Simulation summary

At the Stillinger-Weber (force field) level, Zn8SeTe7 (P3m1) (-1% biaxial strain in the (10-10) plane) shows a lowest optical phonon at the zone centre (negative if imaginary) of 21.74 cm⁻¹.

According to PBEsol, KSrP (F-43m) has a lowest optical phonon at the zone centre (negative if imaginary) of 132.2 cm⁻¹, a mean electronic relative permittivity of 5.630, a mean lattice thermal conductivity at 300 K of 3.916 W/(m K), a mean lattice thermal conductivity at 300 K with a single isotope of each element of 3.933 W/(m K), a long-wavelength refractive index (mean over directions) of 2.373 and a birefringence (extraordinary less ordinary index) of 0.000.

At the PBEsol level, Ag2In5Al (I4/mmm) shows a lowest optical phonon at the zone centre (negative if imaginary) of -44.97 cm⁻¹.

According to PBEsol, CrB-type YGe (-3.6% uniaxial strain along [100], other dimensions held) has a lowest optical phonon at the zone centre (negative if imaginary) of 113.5 cm⁻¹.

According to PET-OMat-S (machine-learned potential), Sc2NiAs (Amm2) has a lowest optical phonon at the zone centre (negative if imaginary) of 124.7 cm⁻¹.

At the HSE03 level, BaSc2Y (P4/mmm) shows a lowest optical phonon at the zone centre (negative if imaginary) of 65.26 cm⁻¹.

At the HSE06 level, RbKCaH4 (I4mm) shows a lowest optical phonon at the zone centre (negative if imaginary) of 62.82 cm⁻¹.

According to SevenNet-l3i5 (machine-learned potential), Hg6S5Se (C2/m) has a lowest optical phonon at the zone centre (negative if imaginary) of -105.0 cm⁻¹.

At the PET-OMAD-S (machine-learned potential) level, TiV2Rh9 (P-3m1) shows a lowest optical phonon at the zone centre (negative if imaginary) of 105.9 cm⁻¹.

According to r2SCAN+D3(BJ)-ATM, RaSr2Se3 (P-3m1) (+2% biaxial strain in the (11-20) plane) has a lowest optical phonon at the zone centre (negative if imaginary) of 54.60 cm⁻¹, a mean electronic relative permittivity of 4.695 and a long-wavelength refractive index (mean over directions) of 2.167.

At the PBEsol level, AgCuHgSnS4 (I-4) (+1% biaxial strain in the (100) plane) shows a lowest optical phonon at the zone centre (negative if imaginary) of 34.15 cm⁻¹.

According to r²SCAN, HgZnTe2 (R3m) has a lowest optical phonon at the zone centre (negative if imaginary) of 27.43 cm⁻¹, a mean lattice thermal conductivity at 300 K of 1.857 W/(m K), a lattice thermal conductivity across the c axis at 300 K of 2.039 W/(m K) and a mean lattice thermal conductivity at 300 K with a single isotope of each element of 1.873 W/(m K).